Calculated properties

Q: What does DFT-r2SCAN give for Sn4PdNiOs2Ta4 (space group I-4) ((001)-plane biaxial strain: +1.5%)?
A: The conduction-band effective mass is 0.74 m₀.

Q: What does DFT-PBEsol give for LuRbTe2 (space group P6_3/mmc)?
A: The conduction-band effective mass is 0.43 m₀.

Q: What does MS-B86bl give for ZrSnSi2O8 (space group I-4) (-1.5% biaxial strain in the (001) plane)?
A: The conduction-band effective mass is 0.47 m₀.

Q: What does LDA (VWN) give for BiCaBaBr (space group R-3m) (-1.5% axial strain in the [1-100] direction)?
A: The conduction-band effective mass is 0.20 m₀.

Q: What does r²SCAN+D3(BJ) give for AlSbSe (space group P2_1/m)?
A: The conduction-band effective mass is 0.60 m₀.

Task: estimate the DFT-r2SCAN result for ZnBeTe2 (space group Pna2_1) (remark: doubtful).
Answer: conduction-band effective mass 0.40 m₀

Q: What does r²SCAN+D3(BJ) give for C13H16Ru (space group P212121) (at 4 GPa) (remark: doubtful: the cell isn't fully relaxed)?
A: The conduction-band effective mass is 3.47 m₀.

Q: What does GAM give for Zr3Ba4O10 (space group I4/mmm) (under 8 GPa)?
A: The conduction-band effective mass is 0.55 m₀.

Q: What does DFT (LDA) give for C8H9FN2O3 (space group P-1) (remark: doubtful)?
A: The conduction-band effective mass is 4.32 m₀.

Q: What does DFT-HSE06 give for Pb4MgSSe4 (space group I4/m) (under 1.5 GPa)?
A: The conduction-band effective mass is 0.20 m₀.

Q: What does DFT-r2SCAN give for CdHgMgS3 (space group P3m1)?
A: The conduction-band effective mass is 0.13 m₀.

Q: What does DFT-r2SCAN give for tetragonal SnSrO3 (space group I4/mcm) ((001)-plane biaxial strain: -3%)?
A: The conduction-band effective mass is 0.32 m₀.

Task: estimate the GLLB-SC result for Cd4Mg4S7Se (space group P3m1).
Answer: conduction-band effective mass 0.24 m₀

Q: What does DFT (LDA) give for CsCl-type TlBr (space group Pm-3m)?
A: The conduction-band effective mass is 0.15 m₀.
As measured, it has an electron mass of 0.525 m_e (CsCl structure, polaron mass, R point).

Task: estimate the SOGGA result for Rb2KAg3Bi2 (space group R-3m).
Answer: conduction-band effective mass 0.26 m₀

Task: estimate the HSE06+D3 result for C18H8O4 (space group P21/c).
Answer: conduction-band effective mass 1.93 m₀

Task: estimate the DFT-HSE06 result for Ruddlesden–Popper Ta2SrK2O7 (-3% axial strain in the [110] direction).
Answer: conduction-band effective mass 0.44 m₀

Q: What does MGGAC give for BiScSe3 (space group P2_1/m)?
A: The conduction-band effective mass is 0.78 m₀.

Q: What does DFT-r2SCAN give for TlScS2 (space group R-3m)?
A: The conduction-band effective mass is 0.82 m₀.

Q: What does DFT-r2SCAN give for Al2CdO4 (space group P2_1/m) ((001)-plane biaxial strain: +2%)?
A: The conduction-band effective mass is 0.38 m₀.

Task: estimate the r²SCAN+rVV10 result for SnPbS2 (space group Amm2).
Answer: conduction-band effective mass 0.22 m₀

Q: What does DFT-r2SCAN give for Al2CdTe4 (space group P-42m)?
A: The conduction-band effective mass is 0.23 m₀.

Q: What does BLYP give for CuBiBaS2Se (space group Cmcm)?
A: The conduction-band effective mass is 0.31 m₀.

Task: estimate the DFT-HSE06 result for gahnite (Al2ZnO4) (uniaxial [110] strain of +1%, laterally clamped).
Answer: conduction-band effective mass 0.36 m₀